Simulation summary

alpha-Al2O3 (#167), defect pair of a substitutional Zn impurity at the Al site and a substitutional Mg impurity at the Al site (ZnAl–MgAl), charge -1, spin 1/2, about C1 symmetry, nucleus: Zn with 6 O at 1.92 to 2.13 Å, part of the defect, 2.08 Å from the atom with the most spin by DD-PBE0 on HSE06 geometries (remark: HSE06, which gave the structure, may spread the hole too far) => ⁶⁷Zn electric quadrupole coupling e²qQ/h 25.6 MHz, net spin within the atom's Voronoi cell 0.085 electrons
monoclinic Ga2O3, defect pair of a H interstitial and a substitutional Zn impurity at the Ga site (H_i–Zn_Ga), charge +1, spin 1/2, on the Ga site with 4 O at a mean 1.84 Å, about C1 symmetry, nucleus: Zn with 4 O at 1.84 to 2.04 Å, part of the defect, 2.01 Å from the atom with the most spin by HSE06 => ⁶⁷Zn electric quadrupole coupling e²qQ/h -37.2 MHz, η_Q 0.31, net spin within the atom's Voronoi cell 0.004 electrons, local s-channel spin population (PAW-sphere projection) -0.003 electrons, p-orbital spin population in the atom's PAW sphere -0.005 electrons, integrated d spin density inside the atomic PAW sphere 0.012 electrons
wurtzite ZnO, substitutional Re impurity at the Zn site (ReZn), charge +2, spin 3/2, about Cs symmetry, nucleus: Zn with 4 O at 1.92 to 2.09 Å, 3.06 Å from the atom with the most spin, mean of 2 alike by PBEsol on HSE06 geometries (remark: another electronic state than HSE06's) => ⁶⁷Zn electric quadrupole coupling e²qQ/h 30.0 MHz, net spin within the atom's Voronoi cell 0.016 electrons